Simulation summary

Task: estimate the HSEsol result for the point defect Rh_{Cu}^{0} (site 2 of 3) in Rh3Cu5 (R-3m) (32 atoms/cell).
Answer: N(E) within ~0.4 eV of EF 0.640 states/eV per atom

Task: estimate the r2SCAN meta-GGA result for the (001) facet of YCo4Sn2Ge4 (I-42m) (8.3 Å thick film).
Answer: surface energy 1.3 J m⁻²

Task: estimate the rigid-ion Morse (force field) result for Ba2Sr4TiO8 (I4/mmm).
Answer: Debye temperature from elastic constants 351.9 K

Task: estimate the r2SCAN+D3(BJ)+SOC result for the point defect Sb_{S} (site 4 of 7) in Cd4Zn3S7 (Imm2) (1/14 substitution) (remark: doubtful: it includes the strain energy of another functional's geometry).
Answer: energy of substitution 3.1 eV

Q: What does vdW-DF2 give for the (100) facet of In4GaAs2Sb3 (I-4m2) (8.9 Å thick film) (remark: doubtful: it includes the strain energy of another functional's geometry)?
A: The surface energy is 0.4 J m⁻².

Task: estimate the SCAN+rVV10 result for the (10-10) surface of HfCoAl (P-62m) (17.7 Å film).
Answer: work function 4.1 eV

Q: What does HSEsol give for a free-standing 2D crystal of Pt2Se3Te?
A: The ionisation energy is 5.6 eV.

Task: estimate the PET-OMat-S (machine-learned potential) result for the (110) facet of HfTiNbSn (P4mm) (9.9 Å thick film).
Answer: surface energy 1.5 J m⁻²

Q: What does v2-sregTM give for the (110) facet of Ti3In (Fm-3m) (6.9 Å thick film) (remark: doubtful: the cell's symmetry or starting geometry may have kept it from a lower structure)?
A: The total magnetic moment per atom is 0.7 μB per atom.

Q: What does DFT (PBEsol) give for the point defect V_{As}^{0} (next to 2 Ga and 2 In) in InGa2Al3As6 (Pmm2) (24-atom supercell, elemental reference states)?
A: The E_f is 2.4 eV.

Q: What does r2SCAN meta-GGA give for the (110) facet of V2Mn3Al (P4/mmm) (8.1 Å thick film) (remark: doubtful)?
A: The total magnetic moment per atom is 0.9 μB per atom.

Task: estimate the HSE06 hybrid DFT result for the point defect Ge_{In} in BaCu3InS4 (Ama2) (1/4 substitution) (remark: doubtful: it includes the strain energy of another functional's geometry).
Answer: energy of substitution 1.9 eV